Calculated properties

crystal; space group; case; functional; remark; result
SnCdO2; P4/nmm; on the lattice of SnGeO2; DFT-LDA; doubtful; density of states within about 0.2 eV of the Fermi level 0.107 states/eV per atom
TaNbCN; P3m1; +2.4% uniaxial strain along [0001]; AM05; -; "density of states within about 0.2 eV of the Fermi level 0.543 states/eV per atom; mean Fermi velocity 3.631 10⁵ m/s"